amorphous InGaZnO4 generated with a cooling rate of 3 K/ps, O atom (bonded to 2 Ga and 1 Zn; 2.60 Å from the defect) at interstitial H (charge -1; as H on metal; nearest metals Ga at 1.7 Å, Zn at 1.8 Å, Ga at 2.5 Å, In at 2.9 Å and In at 3.2 Å) / HSE06 on r2SCAN geometries (remark: such values missed their lab check; a learned potential made the glass; usually not the lowest form at this charge) / ¹⁷O quadrupole coupling constant (C_Q): -3.35 MHz
amorphous Ga-Zn-O with Ga:Zn = 1:1, O atom (bonded to 2 Ga and 1 Zn; 3.02 Å from the defect) at interstitial H (charge +1; as a hydroxyl; nearest metals Ga at 2.4 Å, Ga at 2.6 Å, Zn at 2.6 Å, Zn at 2.6 Å and Zn at 2.6 Å) / DFT (r2SCAN) (remark: such values missed their lab check; a learned potential made the glass; includes a lasting rearrangement of the glass) / ¹⁷O quadrupole coupling constant (C_Q): 6.07 MHz / electric-field-gradient (EFG) asymmetry η: 0.45